Computed values

Crystal	Space group	Case	Functional	Mean distance to the nearest neighbour [Å]	Mean distance from the S site to its 4 nearest neighbours [Å]
cadmium(II) sulfide	P6₃mc	in the unit cell of CdSe	DFT (PBEsol)	2.627	2.630